Calculated properties

## orthorhombic Mo1 Nb4 Ru3 [Pmmm]
r²SCAN results
elastic constant (C11): 311 GPa
elastic constant (C12): 203 GPa
elastic constant (C13): 194 GPa
elastic constant (C22): 347 GPa
elastic constant (C23): 189 GPa
elastic constant (C33): 352 GPa

## LaCoIrGe2 [I-4m2]
r²SCAN results
elastic constant (C11): 203 GPa
elastic constant (C12): 65.8 GPa
elastic constant (C13): 87.4 GPa
elastic constant (C33): 165 GPa
elastic constant (C44): 72.9 GPa
elastic constant (C66): 41.1 GPa

## rhombohedral S6 Sc3 Sn1 [R$\bar{3}$]
r²SCAN results
elastic constant (C15): 4.1 GPa

## ZnAl2Te3Se [P1]
r2SCAN+rVV10 results
elastic constant (C11): 59.5 GPa
elastic constant (C12): 28.0 GPa
elastic constant (C13): 30.6 GPa
elastic constant (C22): 57.4 GPa
elastic constant (C23): 30.4 GPa
elastic constant (C33): 59.3 GPa

## monoclinic O11 Pr2 Te4 [C2/c]
r²SCAN results
elastic constant (C44): 36.0 GPa
elastic constant (C55): 39.4 GPa
elastic constant (C66): 43.5 GPa
elastic constant (C15): -16.5 GPa
elastic constant (C25): -10.8 GPa
elastic constant (C35): -18.5 GPa

## orthorhombic Cr1 Ru5 [Amm2]
r²SCAN results
elastic constant (C11): 576 GPa
elastic constant (C12): 152 GPa
elastic constant (C13): 156 GPa
elastic constant (C22): 527 GPa
elastic constant (C23): 173 GPa
elastic constant (C33): 512 GPa

## BaCd2 [Imma]
r²SCAN results
elastic constant (C11): 59.3 GPa
elastic constant (C12): 13.4 GPa
elastic constant (C13): 25.8 GPa
elastic constant (C22): 47.1 GPa
elastic constant (C23): 25.6 GPa
elastic constant (C33): 35.1 GPa

## Ca2Zr3O8 [C2/m]
r²SCAN results
elastic constant (C46): -4.0 GPa

## orthorhombic Sb2Se3 [Pnma]
r2SCAN+rVV10 results
elastic constant (C11): 22.7 GPa
elastic constant (C12): 15.5 GPa
elastic constant (C13): 10.1 GPa
elastic constant (C22): 83.2 GPa
elastic constant (C23): 18.8 GPa
elastic constant (C33): 24.4 GPa

## tetragonal ordered BaIn$_{0.5}$Ga$_{3.5}$ [P$\bar{4}$m2]
r²SCAN results
elastic constant (C11): 83.5 GPa
elastic constant (C12): 34.2 GPa
elastic constant (C13): 34.8 GPa
elastic constant (C33): 93.3 GPa
elastic constant (C44): 38.8 GPa
elastic constant (C66): 38.7 GPa

## ZrF4 [P21/c]
r²SCAN results
elastic constant (C44): 42.2 GPa
elastic constant (C55): 32.2 GPa
elastic constant (C66): 96.8 GPa
elastic constant (C15): -11.6 GPa
elastic constant (C25): -4.6 GPa
elastic constant (C35): -38.8 GPa

## monoclinic Cu1 In5 Te8 [C2]
r2SCAN+rVV10 results
elastic constant (C11): 59.7 GPa
elastic constant (C12): 23.6 GPa
elastic constant (C13): 9.8 GPa
elastic constant (C22): 42.9 GPa
elastic constant (C23): 23.0 GPa
elastic constant (C33): 59.2 GPa

## monoclinic Ag1 In1 Te3 Zn1 [Cm]
r2SCAN+rVV10 results
elastic constant (C44): 20.2 GPa
elastic constant (C55): 17.3 GPa
elastic constant (C66): 11.9 GPa
elastic constant (C15): -2.0 GPa
elastic constant (C25): -4.9 GPa
elastic constant (C35): 6.7 GPa

## orthorhombic Bi1 H1 O6 Se2 [Cmc2$_1$]
r2SCAN+rVV10 results
elastic constant (C11): 74.6 GPa
elastic constant (C12): 2.6 GPa
elastic constant (C13): 6.1 GPa
elastic constant (C22): 36.0 GPa
elastic constant (C23): -4.6 GPa
elastic constant (C33): 24.8 GPa

## orthorhombic Br1 In5 S5 [Pmn2$_1$]
r²SCAN results
elastic constant (C44): 17.2 GPa
elastic constant (C55): 26.8 GPa
elastic constant (C66): 19.4 GPa

## monoclinic As1 In3 Te3 [Cm]
r2SCAN+rVV10 results
elastic constant (C11): 68.3 GPa
elastic constant (C12): 12.9 GPa
elastic constant (C13): 19.7 GPa
elastic constant (C22): 67.2 GPa
elastic constant (C23): 22.4 GPa
elastic constant (C33): 56.8 GPa

## Sc4Pt5Cu [P4/mmm]
r²SCAN results
elastic constant (C11): 209 GPa
elastic constant (C12): 156 GPa
elastic constant (C13): 110 GPa
elastic constant (C33): 268 GPa
elastic constant (C44): 58.8 GPa
elastic constant (C66): 79.4 GPa

## monoclinic Al2 O3 [C2/c]
r²SCAN results
elastic constant (C44): 163 GPa
elastic constant (C55): 164 GPa
elastic constant (C66): 174 GPa
elastic constant (C15): 16.2 GPa
elastic constant (C25): -0.3 GPa
elastic constant (C35): 16.8 GPa

## NASICON-type TlTi$_2$(PO$_4$)$_3$
r²SCAN results
elastic constant (C11): 180 GPa
elastic constant (C12): 74.2 GPa
elastic constant (C13): 110 GPa
elastic constant (C33): 244 GPa
elastic constant (C44): 84.0 GPa
elastic constant (C14): -11.5 GPa

## monoclinic Al1 Ca5 [C2/m]
r²SCAN results
elastic constant (C11): 38.6 GPa
elastic constant (C12): 12.6 GPa
elastic constant (C13): 8.6 GPa
elastic constant (C22): 43.2 GPa
elastic constant (C23): 14.5 GPa
elastic constant (C33): 33.1 GPa

## orthorhombic Ga3 N2 Y7 [Cmmm]
r²SCAN results
remark: elastically unstable
elastic constant (C11): 174 GPa
elastic constant (C12): 42.9 GPa
elastic constant (C13): 36.3 GPa
elastic constant (C22): 123 GPa
elastic constant (C23): 32.1 GPa
elastic constant (C33): 195 GPa

## tetragonal Sb1 Y5 Zn2 [I4/mcm]
r²SCAN results
elastic constant (C11): 111 GPa
elastic constant (C12): 29.7 GPa
elastic constant (C13): 45.1 GPa
elastic constant (C33): 85.6 GPa
elastic constant (C44): 46.4 GPa
elastic constant (C66): 28.8 GPa

## hexagonal As1 C2 Si1 Ti4 [P$\bar{6}$m2]
r²SCAN results
elastic constant (C11): 291 GPa
elastic constant (C12): 97.6 GPa
elastic constant (C13): 118 GPa
elastic constant (C33): 333 GPa
elastic constant (C44): 151 GPa

## monoclinic Mn1 O9 P3 [Cc]
r2SCAN+U results
elastic constant (C46): -23.2 GPa